Crystal, Case, Method, Remark, Result
Ge (Fd-3m) with In on 0.463% of the Ge sites (2.0×10²⁰ cm⁻³), "periodic array of neutral dopants, at the undoped r2SCAN lattice, no spin-orbit coupling, conduction band edge taken at L", TASK on r2SCAN geometries, the same calculation in HSE06 missed its lab check, "blue shift of the absorption edge of the undoped host at the same hole concentration in jellium 0.334 eV; hole optical mass in the jellium-doped pure host at equal carrier density 0.239 m_e; unscreened ħω_p (undoped host, same hole concentration in jellium) 1.08 eV"
"S-substituted GaAs (F-43m, 1.56% S occupancy on the As site, 3.4×10²⁰ cm⁻³)", "neutral dopants in a periodic supercell, undoped r2SCAN lattice parameters, without SOC", DFT-r2SCAN, the same calculation in HSE06 missed its lab check, "ΔE_BM (pristine host, rigid-band model, equal electron density) 0.667 eV; optical mass for the same number of electrons added to the frozen bands of the undoped host 0.176 m_e; ħω_p (unscreened, undoped host in the RBA, equal electron density) 1.64 eV"